First-principles data

With HSE, we obtain for VPd2 (Immm) (-0.8% uniaxial strain along [001]) a D(E) averaged from about 0.2 eV below to about 0.2 eV above EF of 0.628 states/eV per atom, a Fermi-surface average of vF of 5.373 10⁵ m/s, a strain energy per atom of 0.368 meV atom⁻¹ and a uniaxial stress (tension positive) of -1.183 GPa.
Calculations on Sc2ZnIn (P4/mmm) (+4.5% shear strain between [100] and [001]) with LDA yield a D(E) averaged from about 0.2 eV below to about 0.2 eV above EF of 0.764 states/eV per atom, a Fermi-surface average of vF of 2.659 10⁵ m/s, a strain energy per atom of 9.611 meV atom⁻¹ and a τ of 3.561 GPa.
With GGA-PBEsol, we obtain for orthorhombic TiW3 (Cmcm) a D(E) averaged from about 0.2 eV below to about 0.2 eV above EF of 0.810 states/eV per atom.
With GGA-PBEsol, we obtain for SnGe3 (P3m1) (-1% uniaxial strain along [11-20]) a D(E) averaged from about 0.2 eV below to about 0.2 eV above EF of 0.098 states/eV per atom, a strain energy per atom of 0.766 meV atom⁻¹ and a uniaxial stress (tension positive) of -0.924 GPa.
With r²SCAN, we obtain for ScRhCuSi (F-43m) (on the lattice of ScRhCuAl) a D(E) averaged from about 0.2 eV below to about 0.2 eV above EF of 0.510 states/eV per atom, a Fermi-surface average of vF of 4.542 10⁵ m/s, an orientationally averaged unscreened plasma frequency of 4.376 eV and an orientation-averaged ρλ product of 12.25 10⁻¹⁶ Ω m².
With r2SCAN-L, we obtain for orthorhombic Pt3Pd (Cmmm) (in the Pt3Cu lattice) a D(E) averaged from about 0.2 eV below to about 0.2 eV above EF of 1.821 states/eV per atom and a Fermi-surface average of vF of 3.231 10⁵ m/s.
Calculations on trigonal BaScHg2Al2 (P-3m1) with BEEF-vdW yield a D(E) averaged from about 0.2 eV below to about 0.2 eV above EF of 0.543 states/eV per atom, a G_VRH of 30.61 GPa, an E_Hill of 75.93 GPa, an elastic tensor component C11 of 105.3 GPa, an elastic tensor component C12 of 36.66 GPa and an elastic tensor component C13 of 22.62 GPa.
Calculations on tetragonal IrRh (I41/amd) with HSE yield a D(E) averaged from about 0.2 eV below to about 0.2 eV above EF of 0.788 states/eV per atom and a Fermi-surface average of vF of 6.451 10⁵ m/s.
With r²SCAN, we obtain for MnCoNiTl (F-43m) (on the lattice of MnCoNiSn) a D(E) averaged from about 0.2 eV below to about 0.2 eV above EF of 0.351 states/eV per atom, a Fermi-surface average of vF of 6.520 10⁵ m/s, a spin polarisation near the Fermi level of 7.75 % and a largest local magnetic moment (spin contribution) of 3.758 Bohr magnetons.
With r2SCAN+D3(BJ), we obtain for orthorhombic SnCGeSi5 (Pmm2) a D(E) averaged from about 0.2 eV below to about 0.2 eV above EF of 0.059 states/eV per atom.
Calculations on ScInSe2 (R3m) with LDA yield a D(E) averaged from about 0.2 eV below to about 0.2 eV above EF of 0.063 states/eV per atom.
Calculations on orthorhombic SrCaAg2Ni2Si4 (C222) with mBEEF yield a D(E) averaged from about 0.2 eV below to about 0.2 eV above EF of 0.485 states/eV per atom.
With HSE12s, we obtain for hexagonal BaNi3Li2 (P6/mmm) (in the BaNi3Zn2 lattice) a D(E) averaged from about 0.2 eV below to about 0.2 eV above EF of 0.421 states/eV per atom, a spin polarisation near the Fermi level of -9.50 % and a largest local magnetic moment (spin contribution) of 1.000 Bohr magnetons.
With OFR2, we obtain for monoclinic LaNi3ZnAl (P2/m) a D(E) averaged from about 0.2 eV below to about 0.2 eV above EF of 0.743 states/eV per atom.
Calculations on orthorhombic CaCuIn2 (Cmcm) (at 0.5 gigapascals) with r2SCAN+SOC yield a D(E) averaged from about 0.2 eV below to about 0.2 eV above EF of 0.279 states/eV per atom.
With HSEsol, we obtain for tetragonal NbPt2 (I4/mmm) a D(E) averaged from about 0.2 eV below to about 0.2 eV above EF of 0.342 states/eV per atom, a Fermi-surface average of vF of 6.053 10⁵ m/s, a G_VRH of 90.48 GPa, an E_Hill of 245.1 GPa, an elastic tensor component C11 of 341.6 GPa and an elastic tensor component C12 of 292.5 GPa.
With r²SCAN, we obtain for YZrSn4 (F-43m) a D(E) averaged from about 0.2 eV below to about 0.2 eV above EF of 1.021 states/eV per atom.
With rev-vdW-DF2, we obtain for BaAu2GaGe (I-4m2) (-0.75% biaxial strain in the (110) plane) a D(E) averaged from about 0.2 eV below to about 0.2 eV above EF of 0.472 states/eV per atom, a strain energy per atom of 0.546 meV atom⁻¹ and a mean in-plane stress (negative in compression) of -0.504 GPa.
Calculations on tetragonal TiPd3 (I4/mmm) with r2SCAN+SOC yield a D(E) averaged from about 0.2 eV below to about 0.2 eV above EF of 0.469 states/eV per atom and a Fermi-surface average of vF of 3.792 10⁵ m/s.
With HSEsol+SOC, we obtain for orthorhombic Pb3Ge5 (Amm2) (biaxial ε∥ = +2.25%, (010) plane) a D(E) averaged from about 0.2 eV below to about 0.2 eV above EF of 0.111 states/eV per atom, a strain energy per atom of 8.747 meV atom⁻¹ and a mean in-plane stress (negative in compression) of 2.118 GPa.
With GGA-PBEsol, we obtain for MgSc2Zr (P4mm) a D(E) averaged from about 0.2 eV below to about 0.2 eV above EF of 1.208 states/eV per atom, a Fermi-surface average of vF of 2.070 10⁵ m/s, a G_VRH of 32.65 GPa, an E_Hill of 83.00 GPa, an elastic tensor component C11 of 109.5 GPa and an elastic tensor component C12 of 21.72 GPa.
Calculations on tetragonal TiRhPtIn (I-4m2) (in the ScRhPtIn lattice) with GGA-PBEsol yield a D(E) averaged from about 0.2 eV below to about 0.2 eV above EF of 0.843 states/eV per atom, a Fermi-surface average of vF of 1.981 10⁵ m/s, an orientationally averaged unscreened plasma frequency of 2.352 eV, an unscreened plasma frequency along c of 3.214 eV, an orientation-averaged ρλ product of 26.19 10⁻¹⁶ Ω m² and a ρ0λ along c of 17.09 10⁻¹⁶ Ω m².
With LDA, we obtain for L12 Pt3Ag (Pm-3m) (+1.6% biaxial strain in the (001) plane) a D(E) averaged from about 0.2 eV below to about 0.2 eV above EF of 0.891 states/eV per atom, a Fermi-surface average of vF of 4.352 10⁵ m/s, a strain energy per atom of 3.951 meV atom⁻¹ and a mean in-plane stress (negative in compression) of 2.471 GPa.
With GAM, we obtain for Sc2ZnAl3 (Pmm2) a D(E) averaged from about 0.2 eV below to about 0.2 eV above EF of 0.465 states/eV per atom.
With AM05, we obtain for hexagonal Hf4AlC2Te (P-6m2) a D(E) averaged from about 0.2 eV below to about 0.2 eV above EF of 0.204 states/eV per atom.
With r2SCAN+SOC, we obtain for Hf2NbC3 (P-3m1) (+1.6% uniaxial strain along [0001]) a D(E) averaged from about 0.2 eV below to about 0.2 eV above EF of 0.250 states/eV per atom, a strain energy per atom of 4.618 meV atom⁻¹ and a uniaxial stress (tension positive) of 7.534 GPa.
Calculations on tetragonal Cu3Sn (I4/mmm) with LDA yield a D(E) averaged from about 0.2 eV below to about 0.2 eV above EF of 0.226 states/eV per atom and a Fermi-surface average of vF of 10.06 10⁵ m/s.
Calculations on cubic Cu5Sn (F-43m) with WC yield a D(E) averaged from about 0.2 eV below to about 0.2 eV above EF of 0.412 states/eV per atom.
Calculations on CaAg4P2 (Cmmm) with rev-vdW-DF2 yield a D(E) averaged from about 0.2 eV below to about 0.2 eV above EF of 0.260 states/eV per atom.
With r²SCAN, we obtain for Zr2AuGa (I4/mmm) a D(E) averaged from about 0.2 eV below to about 0.2 eV above EF of 0.850 states/eV per atom, a Fermi-surface average of vF of 4.344 10⁵ m/s, an unscreened plasma frequency along c of 4.102 eV, an orientation-averaged ρλ product of 9.657 10⁻¹⁶ Ω m², an in-plane ρ0 × λ (⊥ c) of 8.119 10⁻¹⁶ Ω m² and a ρ0λ along c of 15.55 10⁻¹⁶ Ω m².
With GGA-PBEsol, we obtain for tetragonal HfTiLi (P4/nmm) a D(E) averaged from about 0.2 eV below to about 0.2 eV above EF of 1.048 states/eV per atom, a G_VRH of 21.81 GPa, an E_Hill of 54.97 GPa, an elastic tensor component C11 of 92.00 GPa, an elastic tensor component C12 of 48.33 GPa and an elastic tensor component C13 of 29.58 GPa.
With r2SCAN+SOC, we obtain for hexagonal Ca2Cu2AsSb (P-6m2) a D(E) averaged from about 0.2 eV below to about 0.2 eV above EF of 0.155 states/eV per atom.